Simulation summary

Formula	Case	Theory	Remark	Result
vacancy-compensated Bi-doped Pca2₁ ZrO2, Bi on 6.25% of cation sites and vacancies on 1.56% of O sites	zero stress, single Zr30Bi2O63 SQS cell, homogeneous polarization switching with polar and spacer layers interchanged	r²SCAN	the same calculation in r2SCAN+rVV10 missed its lab check; real films switch at far lower fields	theoretical intrinsic coercivity from the steepest slope of the polarization-reversal path, forward 9.3 MV/cm; backward intrinsic coercive field (maximum-slope estimate from the switching path) 4.2 MV/cm
fluorinated (-111) surface of monoclinic HfO2 with 18.3 F atoms per nm²	C atom (bonded to H, O and 2 C) of intact adsorbed iPrOH, adsorbate coverage of 0.76 per nm²	r2SCAN+rVV10	the surface is metastable, as it has a lower form; a bond of the surface opens	C–H bond length 1.09 Å; C–O bond length 1.49 Å; C-C bond distance 1.51 Å; height h above the top non-H atom of the adsorbate-free slab 1.3 Å
gas-phase ion-pair formation e⁻ + MoCp2(OMe)2 → MoCp2(OMe)⁺ + OCH3⁻ + e⁻	-	B2GP-PLYP-D3(BJ)//ωB97X-D3(BJ)	not checked against measurements	thermodynamic energy threshold E_thr at 0 K 6.34 eV
elementary step SiClN(C(CH3)(NCH3))(CH3)* → SiN(C(CH3)(NCH3))(CH3)* + Cl* on NiSi(111) with mixed Ni/Si termination	-	rev-vdW-DF2	not checked against measurements	reaction energy E_rxn, non-interacting separate adsorbates -0.86 eV
bare Si0.5Ge0.5(100), with buckled dimers (p(2×2)) versus amorphous SiO2 with 4.1 OH per nm²	initial uptake of PH3 with no inhibitor, precursor partial pressure 10 Pa	transition-state theory on rev-vdW-DF2//r2SCAN+rVV10 (no better than guessing on published processes)	this method missed its lab check on sticking probabilities; first steps on ideal surfaces, not a film's selectivity; one patch of a glass that a learned potential made; the limits are for a further step that takes 1 s or no time; the slab has a lower form; this approach missed its lab check on selectivity; uptake on bare SiGe may be too low	common logarithm of the uptake rate on the bare SiGe surface normalized to that on SiO2 (lower limit, 400 °C) 11.0; common logarithm of the uptake rate on the bare SiGe surface normalized to that on SiO2 (lower limit, 500 °C) 7.9; common logarithm of the uptake rate on the bare SiGe surface normalized to that on SiO2 (lower limit, 600 °C) 5.5; upper limit of log10(uptake rate on bare SiGe / uptake rate on SiO2) at 400 °C 21.2; upper limit of log10(uptake rate on bare SiGe / uptake rate on SiO2) at 500 °C 18.8; upper limit of log10(uptake rate on bare SiGe / uptake rate on SiO2) at 600 °C 16.8
the gas-phase dissociation C3F3 → CF2C + CF	parent molecule: trifluoropropargyl radical	PBE0-D3(BJ)//ωB97X-D3(BJ)	not checked against measurements	bond dissociation energy at 0 K 5.76 eV
gas-phase dissociation Ta(NtBu)(NEt2)2 → Ta(NEt2)2 + NtBu	-	ωB97M-V//ωB97X-D3(BJ)	not checked against measurements	bond dissociation energy at 0 K 5.86 eV
wurtzite GaN with Er on 25% of the cation sites	stress-free, one quasi-random Ga36Er12N48 cell	r2SCAN+rVV10	not checked against measurements	√(C_33^D/ρ) 6.23 km/s
Mo substituting for one Co atom 4.0 Å beneath the (0001) surface of ferromagnetic Co	-	RPBE on rescaled rev-vdW-DF2 geometries	the same calculation in rev-vdW-DF2 missed its lab check on pure metals	substitution energy ΔE_sub (Mo source: solid Mo, Co sink: bulk ferromagnetic Co) 0.71 eV
(CH3)3CN* → CH3C(CH2)(CH3)N* + H* on Mo(110)	-	optB88-vdW//rev-vdW-DF2	not checked against measurements	reaction energy E_rxn, non-interacting separate adsorbates -0.15 eV
Σ9 (552)/(-1-12)[1-10] asymmetric tilt grain boundary in bcc Nb	-	r²SCAN	not checked against measurements	W_sep 3.87 J/m^2
(111) face of rhodium bearing a layer of surface-bound Me-amd	1.57 nm² cell, Me-amd: N,N'-dimethylacetamidinate	rev-vdW-DF2	-	work function for an areal density of 2.5 adsorbates per nm² 3.09 eV; average net Bader charge on each adsorbate at 2.5 nm^-2 -0.34 e; work function for an areal density of 3.2 adsorbates per nm² 2.90 eV; average net Bader charge on each adsorbate at 3.2 nm^-2 -0.36 e; work function for an areal density of 3.8 adsorbates per nm² 2.72 eV; average net Bader charge on each adsorbate at 3.8 nm^-2 -0.37 e